Calculated properties

Compound, Space group, Case, Method, Remark, Result
surface decomposition of SiHCl* to SiH* + Cl* on the Si termination of tetragonal-phase WSi2(112), -, -, optB88-vdW//rev-vdW-DF2, the same calculation in rev-vdW-DF2 missed its lab check, forward activation barrier from the adsorbed reactant 0.27 eV
dissociation of adsorbed MoOF4 into adsorbed MoOF3 and F on Mo(110), -, -, RPBE//rev-vdW-DF2, it probably has a faster way to split, forward activation barrier from the adsorbed reactant 0.37 eV; E_TS relative to the gas-phase reactant -1.64 eV
L10 AuCu, "P4/mmm, #123", "no grain boundaries, completely diffuse surface scattering, orientation average", RPBE + a Boltzmann size-effect model, not checked against measurements; its bulk resistivity comes from a calculation that missed its lab check; the lattice has imaginary phonons at 295 K in one or more functionals, thin-film resistivity at 295 K and 5 nm thickness 10.7 micro-ohm cm; thin-film resistivity at 295 K and 10 nm thickness 7.28 micro-ohm cm; thin-film resistivity at 295 K and 20 nm thickness 5.39 micro-ohm cm; thin-film resistivity at 295 K and 50 nm thickness 4.16 micro-ohm cm
gaseous HfCl(NH3), -, name: amminechlorohafnium, ωB97M-V//ωB97X-D3(BJ), a ground state's spin is unsure; more diffuse functions might bind the anion more, anion relaxation energy (E_relaxed − E_neutral geometry) -0.03 eV
cluster of 2 Pt atoms on Ta(110), -, "most stable configuration found, no reaction with the surface", r2SCAN+rVV10, this method missed its lab check, energy gain per atom on clustering of isolated adatoms (positive if clustering is favourable) -0.06 eV; E_detach (one atom to an isolated adatom) -0.13 eV; per-atom energy with the bulk metal as zero -1.40 eV; average energy per atom needed to remove all atoms of the cluster from the surface to vacuum as free atoms 7.51 eV
clean W(110) surface, -, "bis(tert-butylimido)bis(dimethylamido)molybdenum adsorbed on a full inhibitor layer of (dimethylamino)trimethylsilane (bound by SiMe3(NMe2) → SiC5H14N* + ½ H2; 2.0 per nm²), less one molecule per cell,, 1.48 nm² supercell, gas pressure 10 Pa", transition-state theory on optB88-vdW//r2SCAN+rVV10, "not checked against measurements; the inhibitors move aside, over an unknown barrier; with estimated vibrations", "log10 of the fractional coverage of physisorbed or chemisorbed intact molecules in equilibrium with the gas at 250 °C, not counting reactions 0.0"
amorphous InGaZnO4 of low density (5.53 g/cm³), -, "Zn atom (neighbours O at 1.88 and 1.98 Å; H at 1.60 Å; nearest metal In at 2.74 Å; 1.6 Å from the defect) at an O vacancy holding one H (charge 0; as H on metal; the missing O was bonded to 2 In, 1 Ga and 1 Zn; nearest metals Zn at 1.6 Å, In at 2.1 Å, In at 2.7 Å, Ga at 3.2 Å and Zn at 3.5 Å)", DFT-r2SCAN, a learned potential made the glass; this form is never the stable one in HSE06, s contribution to the local spin moment in the PAW sphere -0.012 electrons; p contribution to the atom's net spin in its projector augmented-wave (PAW) sphere 0.018 electrons; d component of the site-projected spin magnetisation (PAW sphere) 0.049 electrons
gaseous Se(OH)(OEt), -, name: ethoxo(hydroxo)selenium, ωB97X-D3(BJ), -, stockholder (Hirshfeld) charge on Se 0.21 e; Hirshfeld (stockholder) charge of coordinated OH -0.10 e; stockholder (Hirshfeld) charge on the EtO ligand -0.11 e